Simulation summary

DFT-r2SCAN gives SnPb3STeSe2 (space group Pmm2) (+1% uniaxial strain along [100]) a calculated electronic band gap of 0.39 eV. HISS predicts that Ta2TiSi3C6 (space group P3m1) (+2.4% shear strain between [0001] and [11-20]) has a calculated electronic band gap of 0.00 eV. DFT-HSE06 predicts that W3Ti intermetallic (space group #225) (fixed W3Mo cell) has a calculated electronic band gap of 0.00 eV. DFT-HSE06 gives Mo2IrCuAl2 (space group F222) a calculated electronic band gap of 0.00 eV.